According to optB88-vdW//rev-vdW-DF2, *NCCN → *CCN + *N over Rh(211) (remark: the same calculation in rev-vdW-DF2 missed its lab check) has an activation energy from the adsorbed reactant of 0.82 eV.
At the DFT-LDA level, rutile TiO2 ((101) film strained 50% of the way to the lattice of RuO2, space group P21/c) (remark: not checked against measurements) shows a calculated Eg of 1.85 eV.
At the RPBE level, one adsorbed H atom on an Co(0001) substrate (remark: not checked against measurements) shows an adsorption energy referenced to the isolated gas-phase atom (negative if bound) of -2.690 eV.
According to r2SCAN+rVV10, tricarbonyl(2,3-dimethylbutadiene)ruthenium adsorbed on hydroxylated anatase TiO2(001), with 4.7 terminal OH per nm² (coverage 0.78 per nm², intact) (remark: the real surface's reconstruction is left out) has a distortion energy of the surface on adsorption of 0.03 eV, a molecular deformation energy on adsorption of 0.02 eV, an interaction energy of the deformed adsorbate and surface of -0.83 eV and a non-local van der Waals contribution to the adsorption energy of -0.49 eV.
According to r2SCAN-D4//ωB97X-D3(BJ), electron-impact dissociative attachment of WBr2 gas forming WBr and Br⁻ (remark: not checked against measurements) has a thermochemical onset at 0 K of 0.62 eV.
At the LDA + Kubo-Greenwood on PBEsol geometries level, amorphous Ta36Si24N40 (melt-quenched, atoms at rest) (remark: the same calculation in r2SCAN missed its lab check on glasses; the true value may be far higher, owing to localization; such Si-rich glasses come out far too low; a learned potential made the glass) shows a residual resistivity ρ0 of 310 μΩ cm.
According to harmonic transition-state theory on rev-vdW-DF2, *MoOCl → *MoCl + *O over Mo(321) (remark: this method missed its lab check on barriers) has a log10 of the rate constant of the forward reaction in s⁻¹ at 200 °C of 6.4, a log10 of the rate constant of the forward reaction in s⁻¹ at 300 °C of 7.6, a log10 of the rate constant of the forward reaction in s⁻¹ at 400 °C of 8.4 and a log10 of the reverse rate coefficient in s⁻¹ per surface site at 300 °C, for unit coverages of the reacting species of 6.1.
At the binary-encounter-Bethe (BEB) theory on Hartree-Fock orbitals with an ωB97M-V threshold level, gaseous Ru(allyl)2 (name: bis(allyl)ruthenium) (remark: not checked against measurements; Hartree-Fock's electronic state may differ from DFT's; a ground state's spin is unsure) shows a maximum total electron ionization cross section σ_max of 21.5 Å² and an electron kinetic energy at the ionisation cross-section peak (E_peak) of 72 eV.
At the DD-RSH-CAM level, a Cl substitutional (Cl_C) in C in Fd-3m (remark: a charge may not be stable) shows an ε(3+/2+) − Ev of 0.11 eV, an Ec − ε(3+/2+) of 5.45 eV, an ε(-/2-) − Ev of 5.42 eV and an Ec − ε(-/2-) of 0.14 eV.
According to HSE06 on r2SCAN geometries, a Zn atom (bonded to 4 O; 2.36 Å from the defect) at interstitial H (charge -1; as a hydroxyl; nearest metals Zn at 2.4 Å, Zn at 2.4 Å, Zn at 2.4 Å, Zn at 2.9 Å and Zn at 3.0 Å) in amorphous form of InGaZnO4 (remark: such values missed their lab check; a learned potential made the glass; metals trap two of the electrons, and in HSE06 such forms are almost never as stable as charge +1; includes a lasting rearrangement of the glass; the sign means little, as η is near 1) has a C_Q (e²qQ/h) of ⁶⁷Zn of -20.6 MHz.
At the r2SCAN-D4//ωB97X-D3(BJ) level, gaseous MoCl4(NMe2)⁺ (singlet, cation of: tetrachloro(dimethylamido)molybdenum) shows an electronic energy of the triplet state with respect to the singlet state of 0.50 eV.
At the rev-vdW-DF2//r2SCAN+rVV10 level, the removal of one surface atom as NH3(g) on initially clean AlN(10-10) with 6.5 adsorbed HF molecules per nm² (0.93 nm² supercell) (remark: not checked against measurements; an upper bound) shows a minimum removal energy over the sites sampled, any ligands coming from the surface of 6.13 eV.